Simulation summary

1. I6InNa2Y (R3), neutral V_Na (site 2 of 2), 30-atom cell: MS2 calculated widest DOS gap near the Fermi level EF 1.989 eV, calculated HOMO-LUMO gap 0.115 eV
2. As2Ni2U(100) (P4/nmm), 6.2 Å film: GGA-PBEsol electronic density of states near the Fermi level (within about 0.2 eV) 1.873 states/eV per atom, spin polarization around the Fermi energy 65.85 %, maximum site-projected spin moment 2.067 μ_B
3. AuMgO2 (Cmmm): HSE (remark: doubtful) calculated electronic band gap 0.4 eV
4. Mg3NiO4 (Cmmm): SCAN magnetic moment per atom 0.2 μB per atom
5. Ni9TiYZr (R3m): r²SCAN transverse sound velocity vt of the polycrystalline aggregate 3.035 km s⁻¹, θD from elastic constants 430.3 K
6. BaSnZn (P63/mmc), Ga_Zn, 1 in 8: r2SCAN+SOC electronic density of states near the Fermi level (within about 0.4 eV) 0.350 states/eV per atom
7. AgF6I (Fm-3m): DD-r2SCANH calculated widest DOS gap near the Fermi level EF 5.183 eV, calculated HOMO-LUMO gap 5.183 eV
8. Pb8S4Se3Te (P-1), neutral Te_S (site 1 of 2), 32-atom cell: GGA-PBEsol calculated HOMO-LUMO gap 0.182 eV
9. CHf2N2Nb2 (Imm2), neutral V_Nb (5-fold site), 35-atom cell: r²SCAN electronic density of states near the Fermi level (within about 0.4 eV) 0.435 states/eV per atom
10. AsIn8P7 (Pmmm), Sn_In (site 1 of 4), 1 in 16: MACE-MPA-0 (machine-learned potential) ΔE_sub -0.1 eV
11. Y3Sc3RhPb2 (P-62m): PET-OMAD-S (machine-learned potential) ΔHf -0.6 eV atom⁻¹
12. C2V3(010) (Cmcm), 18.6 Å film: r2SCAN+rVV10 E_surf 4.3 J/m^2